With PBEsol, we obtain for Ti2TaSiC4 (P3m1) an average DOS within approximately ±0.2 eV of the Fermi level of 0.288 states/eV per atom, a VRH shear modulus G of 60.65 GPa, a Young's modulus (Voigt–Reuss–Hill average) of 164.5 GPa, an elastic stiffness constant C11 of 299.1 GPa, an elastic stiffness constant C12 of 131.9 GPa and an elastic stiffness constant C13 of 140.3 GPa. Calculations on a two-dimensional structure of ZrTe2 (P63mc) (1 layer) with HSE06+D3(BJ) yield an average DOS within approximately ±0.2 eV of the Fermi level of 0.162 states/eV per atom. With PBEsol, we obtain for a (100) slab of NiCuLaGe2 (P4/nmm) (8.4 Å film) an average DOS within approximately ±0.2 eV of the Fermi level of 0.623 states/eV per atom. With r2SCAN+rVV10, we obtain for WCo2Si2 (I4/mmm) an average DOS within approximately ±0.2 eV of the Fermi level of 0.653 states/eV per atom.